When the ZnAl(11-20) surface [R-3m, no. 166] (t_film = 7.2 Å) is calculated with PBE, the electron work function is 3.91 eV.
When the CaNi2As2(1 0 0) surface [I4/mmm, no. 139] (t_film = 4.1 Å) is calculated with PBE, the electron work function is 4.71 eV.
When the NbCoPb(1 1 0) surface [F-43m, no. 216] (t_film = 8.5 Å) is calculated with LDA, the electron work function is 4.49 eV.
When the Hf4ZrN5(0 1 0) surface [Immm, no. 71] (t_film = 9.0 Å) is calculated with r2SCAN, the electron work function is 2.09 eV.
When the ZrTiSi2(1 0 0) surface [Pmn2_1, no. 31] (t_film = 5.6 Å) is calculated with r2SCAN, the electron work function is 3.87 eV.
We ran PBEsol on the (110) surface of TiGeSi [C2/c] (7.6 Å film) and found that its electron work function is 3.45 eV.
We ran WC on the dimolybdenum nitride(10-11) surface [R-3m, no. 166] (t_film = 7.4 Å) and found that its electron work function is 3.72 eV. When Mo2N (phase not stated) is measured, the work function is 5.33 eV.
When the RuNiSi2(1 0 0) surface [Pmn2_1, no. 31] (t_film = 9.0 Å) is calculated with r2SCAN, the electron work function is 4.69 eV.